r2SCAN meta-GGA gives N substituting for C (site 4 of 5) in SiC (space group P3m1) (1 in 20) a lattice constant a of 3.073 Å, a lattice constant c of 12.56 Å, a mean distance from the doped site to its 4 nearest neighbours of 1.918 Å and a change in volume per atom of -0.526 %. DFT (PBE) gives Zr at the Ta position (Zr<sub>Ta</sub>) in monoclinic TaLaO<sub>4</sub> (1 in 4) a net spin moment of the cell of 0.924 μB and a largest spin moment on one atom of 0.092 μB. DFT (PBE) gives S at the Cl position (S<sub>Cl</sub>) in cubic SrCl<sub>2</sub> (1 in 16) a net spin moment of the cell of 0.998 μB and a largest spin moment on one atom of 0.440 μB. DFT (PBEsol) predicts that Al substituting for Ge (next to 1 Au, 3 Pt and 6 Zn) in PtAuZn2Ge2 (space group R3m) (1 in 8) has a substitution energy of -0.61 eV. rev-vdW-DF2 predicts that P at the Si position (P<sub>Si</sub>) (site 5 of 5) in Si<sub>5</sub>C<sub>3</sub>Ge<sub>2</sub> (space group No. 8) (1 in 15) (remark: doubtful: it includes the strain energy of another functional's geometry) has a substitution energy of 0.31 eV. DFT (PBEsol) predicts that the (11-20) surface of PbSiGe<sub>2</sub> (space group No. 156) (6.3 Å film) has a density of states within about 0.2 eV of the Fermi level of 0.519 states/eV per atom. PBE+D3(BJ) predicts that a freestanding sheet of ZrHf<sub>3</sub>Se<sub>8</sub> (space group No. 10) (1 layer) has a formation energy of -1.23 eV per atom. DFT (PBEsol) gives Ni substituting for Pt (next to 2 Pd and 10 Pt) in Pt4Pd (space group C2/m) (under +0.5% of biaxial strain in the (001) plane ({311} on the underlying cubic axes), 8.33% Ni) a lattice constant a of 9.217 Å, a lattice constant b of 2.777 Å, a lattice constant c of 6.708 Å, a mean distance from the doped site to its 12 nearest neighbours of 2.728 Å and a change in volume per atom of -1.200 %. DFT (PBEsol) gives the (001) surface of scheelite-type WPbO<sub>4</sub> (11.9 Å film) an electron affinity of 4.17 eV. DFT (PBEsol) gives Ni at the Al position (Ni<sub>Al</sub>) in CuPt-ordered AlGaAs<sub>2</sub> (1 in 7) (remark: doubtful: the moment doesn't fit the electron count, so bands are partly filled on this k-mesh) a calculated widest gap near the Fermi level of 0.314 eV and a calculated gap between filled and empty levels of 0.000 eV. r2SCAN meta-GGA gives the (11-20) surface of Li2Si (space group R-3m) (6.5 Å film) (remark: doubtful: it includes the strain energy of another functional's geometry) a surface energy of 0.67 J/m². DFT (PBEsol) gives Ga at the Sn position (Ga<sub>Sn</sub>) (site 3 of 3) in Sn<sub>3</sub>In<sub>3</sub>Au<sub>2</sub>Ni<sub>2</sub> (space group No. 156) (16.7% Ga) (remark: doubtful) a lattice constant c of 13.00 Å. DFT (PBE) gives a neutral Mg monovacancy (V<sub>Mg</sub>) in ZnMgSe<sub>2</sub> (space group No. 156) (36-atom cell, from the pure elements) (remark: doubtful: it includes the strain energy of another functional's geometry) a formation energy of 4.38 eV. MACE-MPA-0 (machine-learned potential) predicts that a neutral W interstitial in NbWTe4 (space group P-6m2) (24-atom cell, from the pure elements) (remark: doubtful: it includes the strain energy of another functional's geometry) has a formation energy of 2.71 eV. HSE06@PBE predicts that a neutral Ta vacancy (site 1 of 2) in KLiTa2O6 (space group R3) (30-atom cell) has a calculated widest gap near the Fermi level of 2.370 eV, a calculated gap between filled and empty levels of 2.370 eV, a net spin moment of the cell of 5 μB and a largest spin moment on one atom of 0.670 μB. PET-OMAD-S (machine-learned potential) predicts that the (010) surface of WZrSi2 (space group Pmc21) (14.9 Å film) has a surface energy of 2.20 J/m². optB86b-vdW predicts that Ag3Sn (space group R-3m) has a density of states within about 0.4 eV of the Fermi level of 0.319 states/eV per atom. DFT (PBE) predicts that Bi at the Ge position (Bi<sub>Ge</sub>) in A15 Nb<sub>3</sub>Ge (1 in 8) (remark: doubtful) has a density of states within about 0.4 eV of the Fermi level of 0.982 states/eV per atom. DFT (PBEsol) predicts that a neutral Se antisite on the S site (Se<sub>S</sub>) in a sheet of NbTaS<sub>2</sub>Se<sub>2</sub> (36-atom cell) has a density of states within about 0.4 eV of the Fermi level of 0.496 states/eV per atom. PBE+D3(BJ) gives a neutral In antisite on the Li site (In<sub>Li</sub>) in InLiO<sub>2</sub> (space group No. 129) (under +1.5% of biaxial strain in the (001) plane (on the ordered crystal's own axes), 32-atom cell, from the pure elements) a formation energy of 3.08 eV. MS2 predicts that a neutral Co monovacancy (V<sub>Co</sub>) (4-fold site) in cubic Co<sub>3</sub>O<sub>4</sub> (28-atom cell, Co-rich) (remark: doubtful: it includes the strain energy of another functional's geometry) has a formation energy of 4.15 eV. SevenNet-l3i5 (machine-learned potential) predicts that CoAg (space group P-6m2) has a lowest optical phonon at the zone centre (negative if imaginary) of 90.72 cm⁻¹. DFT (PBEsol) predicts that Cl substituting for O (4-fold site) in LaLuO3 (space group Pnma) (8.33% Cl) has a lattice constant a of 5.882 Å, a lattice constant b of 8.803 Å, a lattice constant c of 5.943 Å, a mean distance from the doped site to its 4 nearest neighbours of 2.741 Å and a change in volume per atom of 6.890 %. DFT (PBE) gives the (110) surface of Ag<sub>2</sub>Mg (space group No. 12) (11.9 Å film) a surface energy of 0.87 J/m².